First-principles data

Q: What does HSE06 on r2SCAN geometries give for an O atom (bonded to 2 In and 1 Ga; 3.78 Å from the defect) at an O vacancy holding two H (charge +2; as one H on metal and a hydroxyl; the missing O was bonded to 2 In and 2 Ga; nearest metals Ga at 1.7 Å, In at 2.3 Å, In at 2.4 Å, Ga at 2.6 Å and In at 3.5 Å) in amorphous phase of In-Ga-Zn-O with 3:2:1 cation stoichiometry (remark: such values missed their lab check; a learned potential made the glass)?
A: The quadrupole coupling C_Q of ¹⁷O is 5.89 MHz.

Q: What does PBEsol give for Pt migration by the vacancy mechanism in alpha-Ti in P63/mmc (path: the lowest for long-range travel within one plane, on Ti's site, paired with a vacancy of Ti) (remark: a rival form or path lies close; this method missed its lab check)?
A: The lowest principal value of the saddle's elastic dipole less the ground state's orientation average (positive if it expands the crystal) is -3.4 eV, the middle principal value of the saddle's elastic dipole less the ground state's orientation average (positive if it expands the crystal) is -0.4 eV and the highest principal value of the saddle's elastic dipole less the ground state's orientation average (positive if it expands the crystal) is 5.4 eV.

Q: What does binary-encounter-Bethe (BEB) theory on G0W0 levels//ωB97X-D3(BJ) give for gaseous BeI (name: beryllium monoiodide) (remark: not checked against measurements)?
A: The electron-impact ionization rate coefficient (Maxwellian electrons, kT = 2 eV) is 5.3e-16 m³/s, the electron-impact ionization rate coefficient (Maxwellian electrons, kT = 3 eV) is 3.6e-15 m³/s, the electron-impact ionization rate coefficient (Maxwellian electrons, kT = 5 eV) is 1.9e-14 m³/s and the electron-impact ionization rate coefficient (Maxwellian electrons, kT = 10 eV) is 7.6e-14 m³/s.

Q: What does RPBE//r2SCAN+rVV10 give for the reaction O-ZnMe* + H2O → O-Zn(OH)* + CH4 (co-reactant's ligand exchange; following O-H* + ZnMe2 → O-ZnMe* + CH4; the grafted Zn is bonded to one O and one OH of the surface) on bixbyite In2O3(111) ALD starting surface with 3.4 bridging hydroxyls (OH) per nm² (surface supercell of 1.78 nm²) (remark: not checked against measurements)?
A: The adsorption energy before reaction (negative if bound) is -0.46 eV, the reaction energy (from the separated reactants to the separated products) is 0.18 eV, the reaction energy (from the separated reactants to the separated products, at the best site found) is -0.48 eV, the reaction energy (from the separated reactants to the adsorbed products, before desorption) is 0.25 eV and the desorption energy of the gaseous product is -0.07 eV.

Q: What does binary-encounter-Bethe (BEB) theory on G0W0 levels//ωB97X-D3(BJ) give for gaseous GaH2Ph (name: dihydrido(phenyl)gallium) (remark: not checked against measurements)?
A: The electron energy at the peak of the ionization cross section is 71 eV.

Q: What does HSE06-D3(BJ) on r2SCAN+rVV10 geometries give for a bilayer of GaSe-type GaInSe2 (Se-Ga-In-Se from the bottom) in AbbA AbbA stacking (sites lettered from the bottom, anions in capitals) (remark: not checked against measurements; sensitive to the layer spacing, which this method didn't relax)?
A: The energy relative to AbbA BccB stacking is 120.97 meV per unit cell.

Task: estimate the rev-vdW-DF2 result for an ordered monolayer of the carboxylic acid C12H25NO2 (R-COOH → RCOO* + ½ H2, R = 11-aminoundecyl) on pristine Ni(111) (packing density 5.5 molecules/nm², 2 per supercell).
Answer: number of gauche bonds in the tails 0 per cell, mean number of bonds to the surface 2 per molecule and mean bond length from the molecule's O to the surface's Ni 1.95 Å

Task: estimate the r2SCAN on r2SCAN+rVV10 geometries result for the adsorbed product of the step O-H* + AlMe3 → O-AlMe2* + CH4 on GaAs(110) surface with every topmost Ga capped by one OH and every topmost As by one H (θ = 0.74 nm⁻²) (remark: the surface is metastable, as it has a lower form; the product may have lower forms).
Answer: shift of the vacuum level by the adsorbate (relative to the adsorbate-free surface) 0.25 eV

Q: What does optB86b-vdW give for a bilayer of SnSSe (Se-Sn-S from the bottom) on PtSe2 in AbC AcB stacking (stacking order: bottom → top, anions: uppercase, in-plane lattices: strained to match) (remark: not checked against measurements)?
A: The electrostatic potential step (vacuum above minus below) is -117.1 mV, the interlayer shear mode of rigid layers is 16.0 cm-1 and the interlayer breathing mode of rigid layers is 25.3 cm-1.

Task: estimate the r2SCAN+rVV10 result for non-polar orthorhombic (Pbcn) ZrO2 with N on 3.12% of the anion sites and Cl on 3.12% of the anion sites (stress-free, Zr32O60N2Cl2 cell).
Answer: mean Bader charge of Zr 2.68 e, mean Bader charge of O -1.35 e, mean Bader charge of N -1.74 e and mean Bader charge of Cl -0.71 e

Q: What does rev-vdW-DF2 give for Al(dmap)(CH3) adsorbed on Al-terminated NiAl(100) (dmap: 1-dimethylamino-2-propoxide) (remark: some starts fell apart, so it may be short-lived)?
A: The Al-N bond length within the adsorbate is 2.11 Å and the longest C-N bond length within the adsorbate is 1.49 Å.

Task: estimate the HSE06 on r2SCAN geometries result for a Zn atom (bonded to 4 O; 2.82 Å from the defect) at an O vacancy holding two H (charge 0; as two H on metals; the missing O was bonded to 1 In, 2 Ga and 1 Zn; nearest metals Ga at 2.0 Å, Ga at 2.2 Å, In at 2.3 Å, Zn at 2.8 Å and Ga at 3.4 Å) in amorphous phase of In-Ga-Zn-O with 2:3:1 cation stoichiometry (remark: such values missed their lab check; a learned potential made the glass).
Answer: quadrupole coupling C_Q of ⁶⁷Zn 46.7 MHz